Simulation summary

| crystal | space group | system | method | result |
|---|---|---|---|---|
| Mg2NbIn | P4/mmm | neutral In vacancy, 32-atom cell | HISS | electronic density of states near the Fermi level (within about 0.4 eV) 0.348 states/eV per atom |
| La3MnRu5Sb6 | Cmm2, no. 35 | near configuration | optPBE-vdW | electronic density of states near the Fermi level (within about 0.4 eV) 0.724 states/eV per atom; spin polarization near the Fermi level -18.54 %; total spin moment per cell 6.119 μ_B; largest atomic spin magnetic moment 3.004 μ_B |
| D019 Ni3Sn | - | Y_Sn center, 1 out of 6 | r2SCAN | electronic density of states near the Fermi level (within about 0.4 eV) 0.836 states/eV per atom |
| Ca2PtNiN | P4/mmm | Sn substituting for Pt, 1 in 6 | r2SCAN | electronic density of states near the Fermi level (within about 0.4 eV) 0.459 states/eV per atom |
| AlB2-type chromium diboride | P6/mmm, no. 191 | Rh_Cr center, 1 out of 8 | r2SCAN+rVV10 | electronic density of states near the Fermi level (within about 0.4 eV) 0.378 states/eV per atom; spin polarization near the Fermi level 42.23 %; total spin moment per cell 14.38 μ_B; largest atomic spin magnetic moment 2.151 μ_B |
| α-Ta5Si3 | I4/mcm | Pb substituting for Si (9-fold site), 16.7% Pb | BLYP | electronic density of states near the Fermi level (within about 0.4 eV) 0.406 states/eV per atom |
| A15 Mo3Si | Pm-3n | - | HSE12 | electronic density of states near the Fermi level (within about 0.4 eV) 0.353 states/eV per atom |
| trinickel tetrasulfide (Ni3S4) | I4_1/amd, no. 141 | - | r2SCAN | electronic density of states near the Fermi level (within about 0.4 eV) 0.586 states/eV per atom |
| Ni7Zn3 | C2/m, no. 12 | Al_Ni center (site 2 of 4), 14.3% Al doping | optB86b-vdW | electronic density of states near the Fermi level (within about 0.4 eV) 0.854 states/eV per atom; total spin moment per cell 0.000 μ_B; largest atomic spin magnetic moment 0.000 μ_B |
| Al3FeZr2 | R-3m, no. 166 | neutral Zr_Fe center, supercell of 24 atoms | HSE06 | electronic density of states near the Fermi level (within about 0.4 eV) 0.402 states/eV per atom; largest atomic spin magnetic moment 2.897 μ_B |
| Ga3Sc4Si | Pmm2, no. 25 | In_Si center, 1 out of 4 | PBEsol | electronic density of states near the Fermi level (within about 0.4 eV) 0.765 states/eV per atom |
| Cu2MgZn4 | I4/mmm, no. 139 | neutral V_Zn center, supercell of 28 atoms | r2SCAN+D3(BJ)-ATM | electronic density of states near the Fermi level (within about 0.4 eV) 0.279 states/eV per atom |